DFT results

1. C15H12N4O2 in P-1: r²SCAN+rVV10 electron effective mass m* 12.00 mₑ